We ran r2SCAN+rVV10 on a gain peak (mostly the C-H stretch of CH2 bonded to C and N) in the infrared difference spectrum (after less before, reacting groups only, field normal to the surface, 20 cm-1 line width) of the step Si-H* + Hf(NEtMe)4 → Si-NEtMe* + HfH(NEtMe)3 on Si(100)-(2×1), with one H on each dimer atom (1.2 nm² cell) (remark: the product may have lower forms) and found that its wave number (harmonic) is 2994 1/cm. When the band of the bend of OH bonded to Si (mixed with the motion of the slab's own bonds; Si-O stretch of OH bonded to Si; the higher in wavenumber of 2 such; 3 modes per cell) at the reacting site before the step O-H* + HfCl4 → O-HfCl3* + HCl on α-cristobalite SiO2(101) slab bearing 4.9 single silanols (≡Si-OH) per square nanometer of surface (1.6 nm² cell) is calculated with r2SCAN+rVV10 (remark: such values missed their lab check in r2SCAN+rVV10), the intensity-weighted band centre (harmonic) is 981 1/cm and the harmonic wavenumber with deuterium substituted for hydrogen is 770 1/cm.